{"compound": "monoclinic LiNaCsSb", "space_group": "P21/m", "method": "r2SCAN+rVV10", "heat of formation [eV per atom]": -0.62}
{"compound": "Gd2AuAl6Si4", "space_group": "R-3m", "method": "r²SCAN", "heat of formation [eV per atom]": -0.43}
{"compound": "monoclinic C16H10N4O4PbS2", "space_group": "P2/c", "method": "r2SCAN+rVV10", "heat of formation [eV per atom]": -0.26}
{"compound": "monoclinic ZnCu6RhSr2", "space_group": "C2/m", "method": "r²SCAN", "heat of formation [eV per atom]": -0.09}
{"compound": "triclinic AuAgBa3", "space_group": "P-1", "method": "r²SCAN", "heat of formation [eV per atom]": -0.42}
{"compound": "triclinic Pd13B2", "space_group": "P-1", "method": "r²SCAN", "heat of formation [eV per atom]": -0.17}
{"compound": "monoclinic AuNiSe4", "space_group": "P2/m", "method": "r²SCAN", "heat of formation [eV per atom]": -0.20}
{"compound": "hexagonal SnV4C2Se", "space_group": "P-6m2", "method": "r²SCAN", "heat of formation [eV per atom]": -0.52}
{"compound": "orthorhombic GaCa", "space_group": "Pnma", "method": "r²SCAN", "heat of formation [eV per atom]": -0.53}
{"compound": "hexagonal In5Sr", "space_group": "P6/mmm", "method": "r²SCAN", "heat of formation [eV per atom]": -0.30}
{"compound": "monoclinic MnSrLiCl6", "space_group": "C2", "method": "r2SCAN+U+rVV10", "heat of formation [eV per atom]": -1.93}
{"compound": "tetragonal Al3Zn4AgLa2", "space_group": "P-4m2", "method": "r²SCAN", "heat of formation [eV per atom]": -0.42}
{"compound": "C13H11N3O2", "space_group": "P-1", "method": "r2SCAN+rVV10", "heat of formation [eV per atom]": -0.15}
{"compound": "trigonal Ag3Rh2Mg4", "space_group": "P-3m1", "method": "r²SCAN", "heat of formation [eV per atom]": -0.29}
{"compound": "orthorhombic AmGa4BaO8", "space_group": "Imm2", "method": "r²SCAN", "heat of formation [eV per atom]": -2.40}
{"compound": "monoclinic C18H15IO", "space_group": "P21", "method": "r2SCAN+rVV10", "heat of formation [eV per atom]": 0.02}
{"compound": "monoclinic V3OF11", "space_group": "P21", "method": "r2SCAN+U+rVV10", "heat of formation [eV per atom]": -2.88}
{"compound": "trigonal InYCaBr6", "space_group": "P-31c", "method": "r2SCAN+rVV10", "heat of formation [eV per atom]": -1.86}
{"compound": "monoclinic platinum pentafluoride", "space_group": "P21/c", "method": "r2SCAN+rVV10", "heat of formation [eV per atom]": -1.33}
{"compound": "hexagonal BiFeLa3", "space_group": "P63/mmc", "method": "r2SCAN+rVV10", "heat of formation [eV per atom]": -0.39}
{"compound": "C11H12BrClN2O2", "space_group": "P-1", "method": "r2SCAN+rVV10", "heat of formation [eV per atom]": -0.24}
{"compound": "monoclinic C2H12MoN6O4", "space_group": "P21/m", "method": "r2SCAN+rVV10", "heat of formation [eV per atom]": -0.71}
{"compound": "monoclinic AgHP2O6", "space_group": "C2/c", "method": "r2SCAN+rVV10", "heat of formation [eV per atom]": -1.80}
{"compound": "tetragonal SnV", "space_group": "I4/mmm", "method": "r²SCAN", "heat of formation [eV per atom]": -0.05}
{"compound": "orthorhombic ordered Pt2Ga0.5Al0.5", "space_group": "Cmcm", "method": "r²SCAN", "heat of formation [eV per atom]": -0.68}
{"compound": "tetragonal MnRbCs2Cl6", "space_group": "I4/mmm", "method": "r2SCAN+U+rVV10", "heat of formation [eV per atom]": -1.90}
{"compound": "monoclinic CrCu2Tl3F9", "space_group": "C2/m", "method": "r2SCAN+U", "heat of formation [eV per atom]": -2.16}
{"compound": "monoclinic NpTlK2Cl6", "space_group": "P21/c", "method": "r2SCAN+U", "heat of formation [eV per atom]": -2.10}
{"compound": "rhombohedral IrCoF6", "space_group": "R-3", "method": "r2SCAN+U", "heat of formation [eV per atom]": -1.94}
{"compound": "monoclinic Cu2Pd2Sc", "space_group": "C2/m", "method": "r²SCAN", "heat of formation [eV per atom]": -0.47}
{"compound": "monoclinic C11H8Br2N4", "space_group": "Cc", "method": "r2SCAN+rVV10", "heat of formation [eV per atom]": 0.04}
{"compound": "Cs2AgBr7", "space_group": "I4/mmm", "method": "r2SCAN+rVV10", "heat of formation [eV per atom]": -0.94}